Simulation summary

1. NiPtTe2 in P3m1, #156: HSE06 calculated electronic band gap 0.00 eV
2. La2Ag5Zn12 in R-3m: r²SCAN spectral width of the indefinite-permittivity range 0.00 eV, average imaginary part of the interband relative permittivity (800–2500 nm) 61